formula & system & functional & remark & oxygen K-edge XAS onset (0.25 Mb cross-section threshold) [eV] & E_centroid (O K-edge XAS, 528–548 eV) [eV] & O K-edge XAS peak position (1st of 3 peaks) [eV] & E_peak (O K-edge XAS, 2nd of 3 peaks) [eV] & energy of the 3rd of 3 absorption maxima at the oxygen K edge [eV] \\
\hline
InGaZnO₄ (amorphous, quench rate = 270 K/ps) & O atom (neighbours Zn at 1.98 Å (which has 6 O), Zn at 2.00 Å (4 O), In at 2.17 Å (5 O), In at 2.18 Å (6 O)), defect-free, quenched sample 7, 1 eV broadening, energy scale calibrated to ZnO's measured peak & r2SCAN with a full core hole & such values missed their lab check; a learned potential made the glass & 532.06 & 538.43 & 535.2 & 540.3 & 545.8 \\